DFT results

When Mg₂PbSiSb₄ [I4̄] (+1.6% biaxial strain in the (001) plane, other dimensions held) is calculated with DFT-PBEsol, the computed lowest direct band-gap energy E_dir is 0.185 eV.
We ran DFT-HSE06 on layered perovskite Rb₂MgF₄ and found that its computed lowest direct band-gap energy E_dir is 8.607 eV.